Simulation summary

Calculations on the (102) facet of SrCaZn (Pnma) with r2SCAN yield a surface formation energy of 0.5 J m⁻².
With r2SCAN, we obtain for the (111) facet of HoCd3Pb (Cmmm) a surface formation energy of 0.8 J m⁻².
With r2SCAN, we obtain for the (20-23) surface of hcp Dy (P63/mmc) (remark: perhaps lowered by a distortion) a surface formation energy of 1.1 J m⁻².
With r2SCAN, we obtain for the (001) facet of Ca2InN (Cmcm) a surface formation energy of 0.7 J m⁻².
With r²SCAN+rVV10, we obtain for the (102) facet of chalcopyrite-type CuPN2 a surface formation energy of 1.9 J m⁻².
With r2SCAN, we obtain for the (111) facet of Pt5B2 (C2/m) a surface formation energy of 1.2 J m⁻².
With r²SCAN+rVV10, we obtain for the (31-1) facet of NbIBr2Cl (C2/m) a surface formation energy of 0.2 J m⁻².
With r2SCAN, we obtain for the (100) facet of NbPd7 (C2/m) a surface formation energy of 1.6 J m⁻².
Calculations on the (130) facet of Ti4GaN2 (Cmcm) with r2SCAN yield a surface formation energy of 1.8 J m⁻².
Calculations on the (0001) facet of In4Se3S (R3m) with r²SCAN+rVV10 yield a surface formation energy of 0.1 J m⁻².
With r2SCAN, we obtain for the (1-10) facet of BiPd2O4 (P-1) a surface formation energy of 0.8 J m⁻².
Calculations on the (001) facet of Sr3Al2O6 (tristrontium aluminate) (P21) with r2SCAN yield a surface formation energy of 0.7 J m⁻².
Calculations on the (0001) facet of Fe3GaAl (R-3m) with r2SCAN yield a surface formation energy of 1.6 J m⁻².
Calculations on the (01-11) facet of Ag3In2 (P-3m1) with r2SCAN yield a surface formation energy of 0.3 J m⁻².
With r²SCAN+rVV10, we obtain for the (01-12) surface of ZnB2C8N8 (P-3m1) a surface formation energy of 0.3 J m⁻².
With r2SCAN, we obtain for the (11-21) facet of Hf3N (P6322) a surface formation energy of 2.2 J m⁻².